DFT results

Q: What does transition-state theory on r²SCAN+rVV10 give for bis(ethylbenzene)molybdenum adsorbed on a full inhibitor layer of acetylacetone (enol) (bound by Hacac → C5H7O2* + ½ H2; 3.3 per nm²), less one molecule per cell, on bare Mo(110) (1.54 nm² cell, gas at 10 Pa) (remark: not checked against measurements; with estimated vibrations)?
A: The log10 of the equilibrium fractional coverage by the intact molecule at 250 °C, ignoring reactions is -6.4.

Q: What does transition-state theory on ωB97M-V//PBE0-D3(BJ) give for the gas-phase reaction Be(NEtMe)2 → Be(NHMe)(NEtMe) + C2H4 (remark: not checked against measurements)?
A: The common logarithm of the unimolecular rate coefficient in the high-pressure limit (s⁻¹), 200 °C is -19.0, the common logarithm of the unimolecular rate coefficient in the high-pressure limit (s⁻¹), 300 °C is -13.2 and the common logarithm of the unimolecular rate coefficient in the high-pressure limit (s⁻¹), 400 °C is -9.2.

Q: What does r²SCAN give for a Si dangling bond (backed by three Si, a centre of the Pb family) with P in place of the Si near the interface of Si4O5N2 on Si(001) (0.9 Å into the Si from interface 1) (remark: one site in one model; not checked against measurements)?
A: The passivation reaction energy (negative if exothermic) exchanging atoms with black P and Si (Fermi level at mid-gap of Si) is -1.37 eV.

Task: estimate the a mean-field microkinetic model on rev-vdW-DF2 (worse than guessing on published processes) result for thermal ALD of ruthenium on the Ru(0001) surface by successive exposures to Ru(1,5-cyclooctadiene)(CO)<sub>3</sub>, O<sub>2</sub> and finally NH<sub>3</sub> (doses: 10 Pa for 2 s then 100 Pa for 10 s then 100 Pa for 10 s, with 5 s purges, cod: 1,5-cyclooctadiene) (remark: this model missed its lab check; the model has no sink for the precursor's carbon, so any that stays limits growth; no sign that the precursor is stable; rests on which adsorbates are assumed to crowd each other; the precursor may go on decomposing, so the real window may end far lower; the film may be impure).
Answer: upper edge of the ALD window within the scanned range of 50 to 400 °C 400 °C

Task: estimate the optB88-vdW//rev-vdW-DF2 result for H<sub>2</sub> adsorbed on the Ir (111) facet (remark: the same calculation in rev-vdW-DF2 missed its lab check on binding energies).
Answer: G<sub>ads</sub> (harmonic), 10 Pa, 200 °C 0.58 eV, G<sub>ads</sub> (harmonic), 10 Pa, 300 °C 0.70 eV and G<sub>ads</sub> (harmonic), 10 Pa, 400 °C 0.82 eV

Task: estimate the PBE0-D3(BJ)//ωB97X-D3(BJ) result for the gas-phase dissociative ionization e⁻ + SbH2Me → SbHMe⁺ + H + 2 e⁻ (remark: not checked against measurements).
Answer: thermochemical onset at 0 K 10.77 eV

Q: What does ωB97M-V//PBE0-D3(BJ) give for the gas-phase reaction Ru(nacnac)3 → Ru(nacnac)2 + nacnac (nacnac: N,N'-dimethyl-2,4-pentanediiminato) (remark: not checked against measurements; a ground state's spin is unsure)?
A: The bond dissociation enthalpy, ΔH_298 is 334.3 kJ mol⁻¹, the Δ<sub>r</sub>G (298 K, 1 bar) is 257 kJ mol⁻¹, the Δ<sub>r</sub>G (500 K, 1 bar) is 205 kJ mol⁻¹ and the Δ<sub>r</sub>G (700 K, 1 bar) is 154 kJ mol⁻¹.

Task: estimate the r²SCAN ΔSCF on r²SCAN+rVV10 geometries result for a surface O atom (bonded to H and Si, and to La of the adsorbate; 0.1 Å above the adsorbate-free surface's top heavy atom) beside the adsorbed product of the step La-O-H* + HfCl4 → La-O-HfCl3* + HCl (earlier: LaCp3 binds at O-H and loses Cp as CpH, then H2O replaces the grafted group's Cp with OH, releasing CpH (twice)) on (101) surface of α-cristobalite SiO<sub>2</sub> with a single-silanol density of 4.9 nm⁻² (adsorption density 0.61 nm⁻²) (remark: its lab check passed, but had no case like this; the product may have lower forms).
Answer: binding energy E<sub>b</sub> of the oxygen 1s level with respect to the vacuum level of the surface without adsorbates (calibrated to one measured line) 539.13 eV, O 1s core-level shift with respect to the substrate line 1.16 eV, initial-state component of the O 1s binding energy shift with respect to the substrate line 0.76 eV and screening component of the substrate-referenced oxygen 1s binding-energy shift 0.40 eV

Q: What does r²SCAN on HSE06 geometries give for a complex of gallium-site titanium and a missing gallium atom in beta-gallium sesquioxide (charge 0, spin 1, on the Ga site with 4 O at a mean 1.84 Å and the Ga site with 4 O at a mean 1.84 Å, about C2h symmetry, nucleus: Ga with 6 O at 1.92 to 2.08 Å, 1.98 Å from the atom with the most spin, mean of 4 alike) (remark: the isotropic part lacks core polarization; in a test radical the isotropic part was over 25% off the all-electron value)?
A: The ⁶⁹Ga isotropic hyperfine coupling is -45.4 MHz and the ⁶⁹Ga anisotropic hyperfine parameter b (A∥ = a + 2b) is -0.28 MHz.

Task: estimate the CCSD(T)//ωB97X-D3(BJ) result for the gas-phase dissociation AlMe3 → AlMe2 + CH3 (remark: not checked against measurements).
Answer: bond dissociation energy at 0 K 3.54 eV

Q: What does transition-state theory with Eckart tunneling on ωB97M-V//ωB97X-D3(BJ) give for the gas-phase silylation SiH(CH3)3 + Si2H6 → CH3Si(CH3)2SiH3 + SiH4 (remark: not checked against measurements)?
A: The log10(k<sub>∞</sub>/k<sub>coll</sub>) at 100 °C is -42.8, the log10(k<sub>∞</sub>/k<sub>coll</sub>) at 200 °C is -34.9, the log10(k<sub>∞</sub>/k<sub>coll</sub>) at 300 °C is -29.7 and the log10(k<sub>∞</sub>/k<sub>coll</sub>) at 400 °C is -26.1.

Q: What does ωB97M-V//ωB97X-D3(BJ) give for gaseous P(OEt) (name: ethoxophosphorus) (remark: not checked against measurements)?
A: The VIE is 8.00 eV, the adiabatic ionisation energy is 7.60 eV, the vertical electron affinity (VEA) is 0.55 eV, the adiabatic electron affinity (EA_a) is 0.70 eV and the negative-ion vertical detachment energy is 0.82 eV.

Q: What does r²SCAN+rVV10 give for one Mo adatom on the S-terminated face of free-standing Janus MoSSe monolayer (2H phase) (remark: the same atoms are lower as another defect; not checked against measurements)?
A: The binding energy of the free neutral atom to the sheet (positive if bound) is 1.41 eV.

Q: What does rev-vdW-DF2 give for the reaction Co(CO)(NO)* → Co(NO)* + CO* on Co/Si-terminated CoSi(100) (remark: this method puts whole depositions too far uphill)?
A: The reaction energy at infinite separation of the adsorbed species is 0.10 eV.

Q: What does HSE06 on r²SCAN+rVV10 geometries give for rock salt GaN with Si on 6.25% of the cation sites and compensating vacancies on 2.08% of the cation sites (stress-free, one quasi-random Ga44Si3N48 cell) (remark: this method missed its lab check)?
A: The computed energy gap (counting any defect levels) is 2.08 eV.

Task: estimate the a collision-limit estimate on r²SCAN-D4//PBE0-D3(BJ) result for the gas-phase reaction Zn(NCO)2 → Zn(NCO) + NCO (remark: not checked against measurements).
Answer: common logarithm of an upper bound on the high-pressure-limit rate constant in s⁻¹ at 200 °C -27.0, common logarithm of an upper bound on the high-pressure-limit rate constant in s⁻¹ at 300 °C -19.1 and common logarithm of an upper bound on the high-pressure-limit rate constant in s⁻¹ at 400 °C -13.5

Q: What does harmonic transition-state theory on optB88-vdW//rev-vdW-DF2 give for Al(C<sub>2</sub>H<sub>5</sub>)<sub>3</sub>* dissociation to Al(C<sub>2</sub>H<sub>5</sub>)<sub>2</sub>* and C<sub>2</sub>H<sub>5</sub>* on the Al-terminated θ-CuAl<sub>2</sub>(001) surface at a precoverage of 4.1 C<sub>2</sub>H<sub>5</sub> nm⁻² (simulation cell of 1.46 nm² in the surface plane) (remark: the same calculation in rev-vdW-DF2 missed its lab check on clean surfaces' barriers; the layer rearranges into a higher form than its reference, and a lower one may exist; getting through the layer probably has a higher barrier; may be too fast, as any rise to the separated fragments isn't counted)?
A: The log10(reaction probability per collision from the gas) at 300 °C, site blocking by the layer ignored is -3.2.

Task: estimate the r²SCAN+rVV10 result for the reaction O-H* + SiMe3(NMe2) → O-SiMe3* + HNMe2 (first ligand exchange) on a-HfO<sub>2</sub> with 6.7 OH/nm² (1.19 nm² slab cell) (remark: not checked against measurements; one patch of a glass that a learned potential made).
Answer: adsorption energy prior to reaction, negative for binding -1.12 eV, reaction energy after desorption of the gaseous product, relative to the separated reactants -0.83 eV, best-site reaction energy including product desorption, from separated reactants to separated products (best of the sites found) -1.02 eV, pre-desorption reaction energy, from separated reactants to adsorbed products -1.48 eV and desorption energy of the gaseous product 0.65 eV

Task: estimate the PBEsol at r²SCAN's lattice result for N on C's site next to S on C's site in 4H-SiC (space group P63mc) (4H polytype, charge +1, Cs symmetry, local vibrational mode: the highest of 2, in a phonon gap) (remark: its lab check passed, but had no case like this).
Answer: harmonic vibrational frequency (96-site supercell, single k-point) 665 cm⁻¹

Q: What does RPBE//rev-vdW-DF2 give for Al(N(CH3)2)2Cp adsorbed on Al-terminated Al3Ta(110) (remark: the same calculation in rev-vdW-DF2 missed its lab check)?
A: The formation energy relative to gas-phase Al(N(CH<sub>3</sub>)<sub>2</sub>)2Cp is -1.03 eV and the energy of formation from Al(s), CH<sub>4</sub>(g), NH<sub>3</sub>(g) and H<sub>2</sub>(g) is 9.93 eV.

Q: What does r²SCAN+rVV10 give for ferroelectric orthorhombic (Pca2_1) Hf<sub>0.5</sub>Zr<sub>0.5</sub>O<sub>2</sub>(001) sandwiched between short-circuited Si-terminated CoSi<sub>2</sub>(001) electrodes (4 cation planes thick, ordered alloy, fluorite-type CoSi2 strained to fit the film, abrupt single-domain model, polarization counted from cubic fluorite, at the interface that the polarization points away from) (remark: not checked against measurements; the electrode is strained by up to 5.1%)?
A: The height of the first electrode layer above the film's outermost cations is 2.85 Å, the interface-plane rumpling on the electrode side is 0.09 Å, the net charge of the nearer electrode half by Bader partitioning, normalised to interface area is 4.17 e/nm², the average net Bader charge of the outermost O in the film is -1.50 e and the largest outward offset of the film's O from its terminal cation layer is 1.22 Å.

Q: What does transition-state theory on optB88-vdW//r²SCAN+rVV10 give for the reaction O-H* + Ru(EtCp)(dmpd) → O-Ru(EtCp)* + Hdmpd (Ru(EtCp)(dmpd) = (2,4-dimethylpentadienyl)(ethylcyclopentadienyl)ruthenium) on a-Ta<sub>2</sub>O<sub>5</sub> (4.7 OH/nm²) (at a gas pressure of 10 Pa, in a 1.27 nm² simulation cell) (remark: not checked against measurements; one patch of a glass that a learned potential made; the slab has a lower form; with estimated vibrations)?
A: The activation energy from the local Arrhenius slope for gaseous product desorption at 250 °C is 1.87 eV and the log10[k<sub>des</sub>(product) (s⁻¹)] at 250 °C is 1.6.

Task: estimate the harmonic transition-state theory on RPBE//rev-vdW-DF2 result for the reaction between surface-bound H<sub>2</sub> and F that leaves HF and H adsorbed on a PtSi(011) surface terminated by silicon (axis lengths b < a < c).
Answer: 200 °C forward rate constant per site at unit coverages, log10(k/s⁻¹) -8.6, 300 °C forward rate constant per site at unit coverages, log10(k/s⁻¹) -5.5, 400 °C forward rate constant per site at unit coverages, log10(k/s⁻¹) -3.3 and lg(k<sub>rev</sub>/s⁻¹) at 300 °C, site-normalised, unit coverages 5.1

Task: estimate the r²SCAN result for Au_Pt at the ISF on the (111) plane in cubic platinum (space group No. 225) (remark: this method missed its lab check).
Answer: change in fault energy per 1% of sites, estimated for a dilute random solid solution -3.0 mJ/m²